Calculated properties

hexagonal Laves phase HfAl2, at the r2SCAN equilibrium geometry by LAK + Boltzmann transport with a constant mean free path (remark: the same calculation in r2SCAN missed its lab check) → apparent carrier density from the size of the mean Hall coefficient at 295 K 1.83 ×10²² cm⁻³, Hall mobility at 295 K per nm of mean free path 0.852 cm²/(V s)
Mg4Ir7As6 [#229], at the r2SCAN equilibrium geometry by LAK + Boltzmann transport with a constant mean free path (remark: the same calculation in r2SCAN missed its lab check) → apparent carrier density from the size of the mean Hall coefficient at 295 K 1.13 ×10²² cm⁻³, Hall mobility at 295 K per nm of mean free path 2.09 cm²/(V s)
K [#63], r2SCAN-relaxed structure, a < b < c by r2SCAN + Boltzmann transport with a constant mean free path (remark: this method missed its lab check; in the main functional it relaxed into a higher symmetry) → apparent carrier density from the size of the mean Hall coefficient at 295 K 1.29 ×10²² cm⁻³, Hall mobility at 295 K per nm of mean free path 2.11 cm²/(V s)
Hf3Sb [I-4], r2SCAN structure by HSE06 + Boltzmann transport with a constant mean free path (remark: the same calculation in r2SCAN missed its lab check; so anisotropic that a polycrystal's value can lie far from the mean) → apparent carrier density from the size of the mean Hall coefficient at 295 K 0.524 ×10²² cm⁻³, Hall mobility at 295 K per nm of mean free path 2.54 cm²/(V s)
SrNi2Ge [#194], at the r2SCAN equilibrium geometry by PBEsol + Boltzmann transport with a constant mean free path (remark: the same calculation in r2SCAN missed its lab check; so anisotropic that a polycrystal's value can lie far from the mean) → apparent carrier density from the size of the mean Hall coefficient at 295 K 11.1 ×10²² cm⁻³, Hall mobility at 295 K per nm of mean free path 0.532 cm²/(V s)
Hg [P6/mmm], r2SCAN structure by PBEsol + Boltzmann transport with a constant mean free path (remark: the same calculation in r2SCAN missed its lab check; the lattice has imaginary phonons at 295 K in one or more functionals) → apparent carrier density from the size of the mean Hall coefficient at 295 K 0.584 ×10²² cm⁻³, Hall mobility at 295 K per nm of mean free path 3.88 cm²/(V s)
Sr5Al9 [#166], at the r2SCAN equilibrium geometry by r2SCAN + SOC + Boltzmann transport with a constant mean free path (remark: the same calculation in r2SCAN missed its lab check; so anisotropic that a polycrystal's value can lie far from the mean) → apparent carrier density from the size of the mean Hall coefficient at 295 K 1.21 ×10²² cm⁻³, Hall mobility at 295 K per nm of mean free path 2.01 cm²/(V s)
La3V2N6 [I4/mmm], r2SCAN structure by LAK + Boltzmann transport with a constant mean free path (remark: the same calculation in r2SCAN missed its lab check; so anisotropic that a polycrystal's value can lie far from the mean) → apparent carrier density from the size of the mean Hall coefficient at 295 K 0.398 ×10²² cm⁻³, Hall mobility at 295 K per nm of mean free path 4.83 cm²/(V s)
TaRuB [#51], relaxed using the r2SCAN functional, b the shortest axis and a the longest by HSE06 + Boltzmann transport with a constant mean free path (remark: the same calculation in r2SCAN missed its lab check; so anisotropic that a polycrystal's value can lie far from the mean) → apparent carrier density from the size of the mean Hall coefficient at 295 K 2.33 ×10²² cm⁻³, Hall mobility at 295 K per nm of mean free path 1.68 cm²/(V s)
LiGe [#88], at the r2SCAN equilibrium geometry by r2SCAN + SOC + Boltzmann transport with a constant mean free path (remark: the same calculation in r2SCAN missed its lab check; its Fermi surface is small, so slight doping could change this greatly) → apparent carrier density from the size of the mean Hall coefficient at 295 K 0.129 ×10²² cm⁻³, Hall mobility at 295 K per nm of mean free path 3.06 cm²/(V s)
Ta2B [I4/mcm], r2SCAN structure by PBEsol + Boltzmann transport with a constant mean free path (remark: the same calculation in r2SCAN missed its lab check; the lattice has imaginary phonons at 295 K in one or more functionals; so anisotropic that a polycrystal's value can lie far from the mean) → apparent carrier density from the size of the mean Hall coefficient at 295 K 5.62 ×10²² cm⁻³, Hall mobility at 295 K per nm of mean free path 0.943 cm²/(V s)
Lu2AlSi2 [#71], r2SCAN-relaxed structure, a < b < c by r2SCAN + SOC + Boltzmann transport with a constant mean free path (remark: the same calculation in r2SCAN missed its lab check; so anisotropic that a polycrystal's value can lie far from the mean) → apparent carrier density from the size of the mean Hall coefficient at 295 K 1.49 ×10²² cm⁻³, Hall mobility at 295 K per nm of mean free path 2.80 cm²/(V s)
CsCl-type LiAg, at the r2SCAN equilibrium geometry by LAK + Boltzmann transport with a constant mean free path (remark: the same calculation in r2SCAN missed its lab check) → apparent carrier density from the size of the mean Hall coefficient at 295 K 5.19 ×10²² cm⁻³, Hall mobility at 295 K per nm of mean free path 1.26 cm²/(V s)
La2BiO2 [I4/mmm], r2SCAN structure by r2SCAN + Boltzmann transport with a constant mean free path (remark: this method missed its lab check; so anisotropic that a polycrystal's value can lie far from the mean; numerically unsure, as it hardly conducts in one direction) → apparent carrier density from the size of the mean Hall coefficient at 295 K 1.38 ×10²² cm⁻³
Ca7Ni4Sn13 [P4/m], r2SCAN structure by r2SCAN + Boltzmann transport with a constant mean free path (remark: this method missed its lab check; so anisotropic that a polycrystal's value can lie far from the mean) → apparent carrier density from the size of the mean Hall coefficient at 295 K 0.507 ×10²² cm⁻³, Hall mobility at 295 K per nm of mean free path 4.31 cm²/(V s)
NbPdSi [#62], r²SCAN geometry, b < a < c setting by LAK + Boltzmann transport with a constant mean free path (remark: the same calculation in r2SCAN missed its lab check) → apparent carrier density from the size of the mean Hall coefficient at 295 K 2.24 ×10²² cm⁻³, Hall mobility at 295 K per nm of mean free path 1.49 cm²/(V s)
SrSn4 [#63], at the r2SCAN equilibrium geometry, lattice constants ordered a < c < b by HSE06 + Boltzmann transport with a constant mean free path (remark: the same calculation in r2SCAN missed its lab check) → apparent carrier density from the size of the mean Hall coefficient at 295 K 10.5 ×10²² cm⁻³, Hall mobility at 295 K per nm of mean free path 0.410 cm²/(V s)
WC-type ZrTe, at the r2SCAN equilibrium geometry by HSE06 + Boltzmann transport with a constant mean free path (remark: the same calculation in r2SCAN missed its lab check; its Fermi surface is small, so slight doping could change this greatly) → apparent carrier density from the size of the mean Hall coefficient at 295 K 0.0736 ×10²² cm⁻³, Hall mobility at 295 K per nm of mean free path 5.20 cm²/(V s)
Y2RhSi3 [#194], at the r2SCAN equilibrium geometry by r2SCAN + Boltzmann transport with a constant mean free path (remark: this method missed its lab check) → apparent carrier density from the size of the mean Hall coefficient at 295 K 0.789 ×10²² cm⁻³, Hall mobility at 295 K per nm of mean free path 2.59 cm²/(V s)
SrCu2Ge2 [#139], at the r2SCAN equilibrium geometry by r2SCAN + SOC + Boltzmann transport with a constant mean free path (remark: the same calculation in r2SCAN missed its lab check) → apparent carrier density from the size of the mean Hall coefficient at 295 K 9.91 ×10²² cm⁻³, Hall mobility at 295 K per nm of mean free path 0.484 cm²/(V s)
Lu3Ru [Pnma], r2SCAN structure, axes c < a < b by r2SCAN + Boltzmann transport with a constant mean free path (remark: this method missed its lab check; the bands' parts of the mean Hall coefficient nearly cancel, so unequal scattering could change even its sign) → apparent carrier density from the size of the mean Hall coefficient at 295 K 0.841 ×10²² cm⁻³, Hall mobility at 295 K per nm of mean free path 1.97 cm²/(V s)
CaIr2Ge2 [#139], at the r2SCAN equilibrium geometry by r2SCAN + SOC + Boltzmann transport with a constant mean free path (remark: the same calculation in r2SCAN missed its lab check) → apparent carrier density from the size of the mean Hall coefficient at 295 K 10.7 ×10²² cm⁻³, Hall mobility at 295 K per nm of mean free path 0.298 cm²/(V s)
MgGa [#88], at the r2SCAN equilibrium geometry by PBEsol + Boltzmann transport with a constant mean free path (remark: the same calculation in r2SCAN missed its lab check) → apparent carrier density from the size of the mean Hall coefficient at 295 K 4.10 ×10²² cm⁻³, Hall mobility at 295 K per nm of mean free path 0.987 cm²/(V s)
Pd2B [#58], r2SCAN-relaxed structure, c < a < b by r2SCAN + SOC + Boltzmann transport with a constant mean free path (remark: the same calculation in r2SCAN missed its lab check; so anisotropic that a polycrystal's value can lie far from the mean) → apparent carrier density from the size of the mean Hall coefficient at 295 K 6.87 ×10²² cm⁻³, Hall mobility at 295 K per nm of mean free path 0.753 cm²/(V s)
RuAl6 [#63], r²SCAN geometry, b < a < c setting by HSE06 + Boltzmann transport with a constant mean free path (remark: the same calculation in r2SCAN missed its lab check; so anisotropic that a polycrystal's value can lie far from the mean) → apparent carrier density from the size of the mean Hall coefficient at 295 K 2.58 ×10²² cm⁻³, Hall mobility at 295 K per nm of mean free path 0.967 cm²/(V s)
orthorhombic CuS, r2SCAN-relaxed structure, a < b < c by HSE06 + Boltzmann transport with a constant mean free path (remark: the same calculation in r2SCAN missed its lab check; so anisotropic that a polycrystal's value can lie far from the mean) → apparent carrier density from the size of the mean Hall coefficient at 295 K 1.31 ×10²² cm⁻³, Hall mobility at 295 K per nm of mean free path 2.17 cm²/(V s)
LuPd2Ge [#62], structure relaxed with r2SCAN, axes chosen so that a > b > c by LAK + Boltzmann transport with a constant mean free path (remark: the same calculation in r2SCAN missed its lab check) → apparent carrier density from the size of the mean Hall coefficient at 295 K 1.33 ×10²² cm⁻³, Hall mobility at 295 K per nm of mean free path 1.44 cm²/(V s)
Zr5CuSn3 [#193], at the r2SCAN equilibrium geometry by r2SCAN + SOC + Boltzmann transport with a constant mean free path (remark: the same calculation in r2SCAN missed its lab check; may not be converged; so anisotropic that a polycrystal's value can lie far from the mean) → apparent carrier density from the size of the mean Hall coefficient at 295 K 2.50 ×10²² cm⁻³, Hall mobility at 295 K per nm of mean free path 1.20 cm²/(V s)
ZrCuGe [Pnma], r2SCAN structure, axes b < a < c by r2SCAN + Boltzmann transport with a constant mean free path (remark: this method missed its lab check) → apparent carrier density from the size of the mean Hall coefficient at 295 K 2.37 ×10²² cm⁻³, Hall mobility at 295 K per nm of mean free path 1.32 cm²/(V s)
La7Ni16 [#121], at the r2SCAN equilibrium geometry by r2SCAN + Boltzmann transport with a constant mean free path (remark: this method missed its lab check) → apparent carrier density from the size of the mean Hall coefficient at 295 K 1.85 ×10²² cm⁻³, Hall mobility at 295 K per nm of mean free path 1.04 cm²/(V s)
HfCo6Ge6 [#191], at the r2SCAN equilibrium geometry by r2SCAN + SOC + Boltzmann transport with a constant mean free path (remark: the same calculation in r2SCAN missed its lab check; so anisotropic that a polycrystal's value can lie far from the mean) → apparent carrier density from the size of the mean Hall coefficient at 295 K 3.12 ×10²² cm⁻³, Hall mobility at 295 K per nm of mean free path 1.24 cm²/(V s)
Heusler Rh2CuSn [#225], at the r2SCAN equilibrium geometry by LAK + Boltzmann transport with a constant mean free path (remark: the same calculation in r2SCAN missed its lab check) → apparent carrier density from the size of the mean Hall coefficient at 295 K 1.48 ×10²² cm⁻³, Hall mobility at 295 K per nm of mean free path 3.15 cm²/(V s)